Calculated properties

Compound, Space group, Case, Theory, Electron affinity [eV]
BiOS, I4/mmm, "(112) slab, Bi termination above S, from the bulk band edges", r²SCAN+rVV10, 4.0
Mn3Sb4(N2H4)2(OH)2S8, P-1, "(010) surface, ending in Mn over HS, from the bulk band edges", HSE, 3.6
CoSeO₄·5H₂O, P-1, "(01-1) slab, H (out of OH₃) termination above H (out of OH), O, half a layer of O, H, H, half a layer of O, O (out of OH), SeH, OH₂ (out of OH₃) and H, from the bulk band edges", r²SCAN+U+rVV10, 2.9
AgSbTeO₆, P-31c, "(0001) slab, half a layer of Ag termination above 3 O, from the bulk band edges", r²SCAN, 5.1
HgP₂, R3m, "(0001) slab, Hg termination above P, from the bulk band edges", r²SCAN+rVV10, 4.3
CuAlTeSe, Cc, "(010) slab, AlTeSe termination above Cu, from the bulk band edges", r²SCAN, 3.6
BaLaCuS₃, Pnma, "(001) slab, Ba termination above S, from the bulk band edges", r²SCAN, 1.5
Tl₃PS₄ (thallium tetrathiophosphate), Pnma, "(011) slab, S termination above S, from the bulk band edges", r²SCAN+rVV10, 3.4